Formula, Space group, System, Method, Result, experiment
Ag3Cu3Sn2, Pmm2, -, MACE-MPA-0 (machine-learned potential), shear modulus (Hill average) 22.30 GPa; Young's modulus (Hill average) 61.17 GPa, -
CuScSe₂, I4̄2d, -, DFT-PBE, mean electron effective mass 1.21 m_e, -
tetragonal ZrO₂, -, at 1.5 GPa, HSE03, calculated smallest direct gap 5.557 eV, "ZrO2 (tetragonal, P42/nmc): smallest direct gap = 5.87 eV (film, nanostructure, 5 nm layers in Al2O3 nanolaminate, Al2O3 absorption subtracted, optical transmission and reflection)"
InPtAgGa, F-43m, -, DFT-PBEsol, formation energy -0.1 eV/atom, -
SnSi₂, I4̄m2, -1.5% (001) biaxial strain, r2SCAN+SOC, calculated smallest direct gap 0.387 eV, -
Ta₆HfC₇, Immm, -, PET-OMAD-S (machine-learned potential), shear modulus (Hill average) 158.7 GPa; Young's modulus (Hill average) 404.0 GPa; Poisson's ratio (Hill average) 0.273; longitudinal speed of sound in a polycrystal 5.935 km/s; transverse speed of sound in a polycrystal 3.318 km/s; elastic Debye temperature 493.1 K, -
K₃CoF₆, Fm3̄m, +4.5% (001) biaxial strain, MACE-MPA-0 (machine-learned potential), "energy relative to the unstrained cell 10.79 meV/atom; mean in-plane stress, positive in tension 1.706 GPa", -
alpha-NaCoO₂, -, -, SCAN, mean electron effective mass 1.19 m_e, -